DFT results

With r2SCAN meta-GGA, we obtain for a neutral Rb interstitial in RbTlClBr in P4/mmm (32-atom cell, from the pure elements) a formation energy E_f of 0.37 eV.